Calculated properties

## C–O bond scission in cyclo[CH(O)CHCHCHCH]* to give C5H5* and O* on Mo(110)
rev-vdW-DF2 results
remark: not checked against measurements
ΔE_r (each adsorbed species calculated separately): -1.64 eV

## reaction Ru(dmbd)(CO)3* + O* → Ru(CO)3* + CH3C(CH2)C(CH3)CH2O* on Ru(10-15), dmbd: 2,3-dimethylbutadiene
rev-vdW-DF2 results
remark: this method puts whole depositions too far uphill
ΔE_r (each adsorbed species calculated separately): -0.41 eV